Within HSE06 hybrid DFT, the (100) face of Zr₂TaSi₂ in P4/mbm (13.7 Å thick film) is found to have a theoretical energy band gap of 0.00 eV.

Within r2SCAN+D3(BJ), the (100) face of HfTi₂O in Cmmm (9.2 Å thick film) is found to have a surface formation energy of 2.38 J/m2.

Within HSEsol, the (110) face of Ir₈Cu in I4/mmm (11.4 Å thick film) is found to have a density of states within about 0.2 eV of the Fermi energy of 0.910 states/eV per atom.

FeRh₄Si₂ in R3̄m was studied in HSE06 hybrid DFT, where its theoretical energy band gap equals 0.00 eV.

Within HSE06 hybrid DFT, the (110) face of Hf₅MoRu₄ in P4/mmm (6.8 Å thick film) is found to have an electron work function of 4.40 eV.

A neutral Ca-on-Cu antisite defect (Ca_Cu) (site 1 of 3) in Ca₂Cu₄GaSi₃ in P4̄m2 (calculated in a cell of 30 atoms) was studied in HSE06 hybrid DFT, where its density of states within about 0.4 eV of the Fermi energy equals 0.312 states/eV per atom.

The (010) face of MgCuInTe₃ in Cm (8.9 Å thick film) was studied in r2SCAN meta-GGA, where its conduction band minimum below the vacuum level equals 3.66 eV.

Within PET-OMat-S (machine-learned potential), AlZn7S5Te3 in P1 (middle pair) is found to have a pairwise interaction energy ΔE_int (positive = repulsive) of 0.749 eV.

Nb₄Co₄Si₃Ge in P4̄3m was studied in MACE-MPA-0 (machine-learned potential), where its V/N equals 15.4 Å3/atom.

Within BEEF-vdW, Hf2Ti4In2C in I4/mmm is found to have a density of states within about 0.4 eV of the Fermi energy of 1.049 states/eV per atom.

The (101̄0) face of ZrCoGa in P6̄2m (7.9 Å thick film) was studied in PBEsol+DMFT, where its largest long-lived d-shell local moment in the paramagnetic state equals 0.374 μ_B, its largest unscreened (instantaneous) d-shell local moment equals 1.442 μ_B and its QP mass enhancement equals 1.240.

Within PBEsol+SOC, TiVRuSn in F4̄3m is found to have a net magnetization of 0.73 Bohr magnetons per atom.